When Be2BaN2 (space group I4/mcm) is calculated with DFT-r2SCAN, the shear modulus is 64 GPa and the Young's modulus is 159 GPa. We ran r2SCAN+rVV10 on InAc2Te (space group R-3m) and found that its shear modulus is 20 GPa and its Young's modulus is 52 GPa. When Lu8Y7GaO32 (space group Cm) is calculated with DFT-r2SCAN, the shear modulus is 51 GPa and the Young's modulus is 139 GPa. When Ta2Ge (space group I4/mcm) is calculated with DFT-r2SCAN, the shear modulus is 97 GPa and the Young's modulus is 254 GPa. When Na6In5SnSb6 (space group P31m) is calculated with DFT-r2SCAN, the shear modulus is 11 GPa and the Young's modulus is 28 GPa. We ran DFT-r2SCAN on V6ZrBiSr4O22 (space group P1) and found that its shear modulus is 34 GPa and its Young's modulus is 89 GPa. When BeNb3C (space group Cmcm) is calculated with DFT-r2SCAN, the shear modulus is 127 GPa and the Young's modulus is 316 GPa. We ran r2SCAN+rVV10 on In6Nb2Cs13As10 (space group P-1) and found that its shear modulus is 9 GPa and its Young's modulus is 23 GPa. When Sn8Zn4Cd3RuSb16 (space group I-4) is calculated with r2SCAN+rVV10, the shear modulus is 19 GPa and the Young's modulus is 50 GPa. We ran DFT-r2SCAN on IrMoHf2 (space group Fm-3m) and found that its shear modulus is 88 GPa and its Young's modulus is 231 GPa. We ran DFT-r2SCAN on Pt24Ca7LiO48 (space group Cmmm) and found that its shear modulus is 74 GPa and its Young's modulus is 198 GPa. When zincochromite (Cr2ZnO4) is calculated with DFT-r2SCAN, the shear modulus is 76 GPa and the Young's modulus is 203 GPa. We ran r2SCAN+U on V4CaNa2O12 (space group P4/nbm) and found that its shear modulus is 30 GPa and its Young's modulus is 75 GPa. When cubic BiAuCa is calculated with r2SCAN+rVV10, the shear modulus is 29 GPa and the Young's modulus is 75 GPa. When Ag2ZnSiSe4 (space group Pc) is calculated with r2SCAN+rVV10, the shear modulus is 16 GPa and the Young's modulus is 45 GPa. We ran DFT-r2SCAN on HfPd23Sr8O32 (space group I-4m2) and found that its shear modulus is 68 GPa and its Young's modulus is 181 GPa. When Al4GeC4 (space group P63mc) is calculated with DFT-r2SCAN, the shear modulus is 130 GPa and the Young's modulus is 312 GPa. We ran DFT-r2SCAN on Fe3Ir13 (space group Im-3m) and found that its shear modulus is 185 GPa and its Young's modulus is 465 GPa. When Na2Al2Si3O10·3H2O (space group Cc) is calculated with DFT-r2SCAN, the shear modulus is 28 GPa and the Young's modulus is 71 GPa. We ran DFT-r2SCAN on HfCuRbS3 (space group Cmcm) and found that its shear modulus is 30 GPa and its Young's modulus is 73 GPa. We ran r2SCAN+rVV10 on PdRh3La6 (space group P21/m) and found that its shear modulus is 12 GPa and its Young's modulus is 34 GPa. When Cd4TeSeS2 (space group I-4) is calculated with r2SCAN+rVV10, the shear modulus is 15 GPa and the Young's modulus is 41 GPa. When Ti2HfN2 (space group Immm) is calculated with DFT-r2SCAN, the shear modulus is 141 GPa and the Young's modulus is 347 GPa. We ran r2SCAN+rVV10 on Bi3TlO4Cl2 (space group P4/mmm) and found that its shear modulus is 27 GPa and its Young's modulus is 71 GPa. We ran DFT-r2SCAN on PdNi8Mg2Pr (space group R-3m) and found that its shear modulus is 60 GPa and its Young's modulus is 156 GPa. We ran r2SCAN+rVV10 on Mg2BN2Br (space group C2/c) and found that its shear modulus is 31 GPa and its Young's modulus is 82 GPa. When V2Zn2BaO8 (space group P-3) is calculated with r2SCAN+U, the shear modulus is 20 GPa and the Young's modulus is 55 GPa. We ran r2SCAN+rVV10 on LaAsS (space group Pnma) and found that its shear modulus is 50 GPa and its Young's modulus is 124 GPa. We ran DFT-r2SCAN on Al12Si (space group Im-3) and found that its shear modulus is 29 GPa and its Young's modulus is 76 GPa. We ran DFT-r2SCAN on ferberite (FeWO4) (space group P2/c) and found that its shear modulus is 44 GPa and its Young's modulus is 121 GPa. When PtTi3C (space group Imma) is calculated with DFT-r2SCAN, the shear modulus is 101 GPa and the Young's modulus is 258 GPa. When P4S5 (space group P21) is calculated with r2SCAN+rVV10, the shear modulus is 8 GPa and the Young's modulus is 19 GPa.